Simulation summary

(11-20)-oriented trigonal SrSbAsO6 surface in #149, film 10.2 angstroms in thickness by HSE06 => calculated minimum vertical band gap 4.277 eV
(100)-oriented monoclinic Ca2CuF8 surface in #12, film 4.4 angstroms in thickness by PBEsol+D3(BJ) => total magnetic moment per atom 0.09 μB per atom
monoclinic magnesium metavanadate (MgV2O6) in #15, (001) slab, film 5.4 angstroms in thickness by r2SCAN => EA 4.65 eV
YRhAu2 in P4/mmm, neutral Au vacancy, 32-atom cell by r2SCAN => DOS near EF (about ±0.4 eV) 0.172 states/eV per atom